TiZn₁₅ (space group P6̄m2) | r²SCAN | absorption cross section per particle volume (C_abs/V) for a small sphere immersed in water, 400 to 700 nm 7.8 μm²/μm³ | absorption cross section per particle volume (C_abs/V) for a small sphere immersed in water, 700 to 1350 nm 2.1 μm²/μm³
Ba2Ag15Sn2 (space group R-3m) | r²SCAN | absorption cross section per particle volume (C_abs/V) for a small sphere immersed in water, 400 to 700 nm 30 μm²/μm³ | absorption cross section per particle volume (C_abs/V) for a small sphere immersed in water, 700 to 1350 nm 3.3 μm²/μm³
FeRh₅Pd₂ (space group I4/mmm) | r²SCAN | absorption cross section per particle volume (C_abs/V) for a small sphere immersed in water, 400 to 700 nm 8.3 μm²/μm³ | absorption cross section per particle volume (C_abs/V) for a small sphere immersed in water, 700 to 1350 nm 1.9 μm²/μm³
YbNi₂P₂ (space group I4/mmm) | r²SCAN | absorption cross section per particle volume (C_abs/V) for a small sphere immersed in water, 400 to 700 nm 18 μm²/μm³ | absorption cross section per particle volume (C_abs/V) for a small sphere immersed in water, 700 to 1350 nm 8.0 μm²/μm³
HfCu₄Zn₈ (space group I4/mmm) | r²SCAN | absorption cross section per particle volume (C_abs/V) for a small sphere immersed in water, 400 to 700 nm 18 μm²/μm³ | absorption cross section per particle volume (C_abs/V) for a small sphere immersed in water, 700 to 1350 nm 3.7 μm²/μm³
CoSnSb (space group F4̄3m) | r²SCAN | absorption cross section per particle volume (C_abs/V) for a small sphere immersed in water, 400 to 700 nm 11 μm²/μm³ | absorption cross section per particle volume (C_abs/V) for a small sphere immersed in water, 700 to 1350 nm 5.9 μm²/μm³
WPd₇ (space group I4/mmm) | r²SCAN | absorption cross section per particle volume (C_abs/V) for a small sphere immersed in water, 400 to 700 nm 11 μm²/μm³ | absorption cross section per particle volume (C_abs/V) for a small sphere immersed in water, 700 to 1350 nm 2.6 μm²/μm³
Nd₅Co₁₉B₆ (space group P6/mmm) | r²SCAN | absorption cross section per particle volume (C_abs/V) for a small sphere immersed in water, 400 to 700 nm 14 μm²/μm³ | absorption cross section per particle volume (C_abs/V) for a small sphere immersed in water, 700 to 1350 nm 4.2 μm²/μm³
YMgIn₂ (space group P4/mmm) | r²SCAN | absorption cross section per particle volume (C_abs/V) for a small sphere immersed in water, 400 to 700 nm 14 μm²/μm³ | absorption cross section per particle volume (C_abs/V) for a small sphere immersed in water, 700 to 1350 nm 4.4 μm²/μm³
Ba3Cu2Al9 (space group Immm) | r²SCAN | absorption cross section per particle volume (C_abs/V) for a small sphere immersed in water, 400 to 700 nm 14 μm²/μm³ | absorption cross section per particle volume (C_abs/V) for a small sphere immersed in water, 700 to 1350 nm 5.0 μm²/μm³
Sr3Pd2 (space group P4/mbm) | r²SCAN | absorption cross section per particle volume (C_abs/V) for a small sphere immersed in water, 400 to 700 nm 28 μm²/μm³ | absorption cross section per particle volume (C_abs/V) for a small sphere immersed in water, 700 to 1350 nm 6.9 μm²/μm³
HfMnRu₂ (space group P4/mmm) | r²SCAN | absorption cross section per particle volume (C_abs/V) for a small sphere immersed in water, 400 to 700 nm 11 μm²/μm³ | absorption cross section per particle volume (C_abs/V) for a small sphere immersed in water, 700 to 1350 nm 5.4 μm²/μm³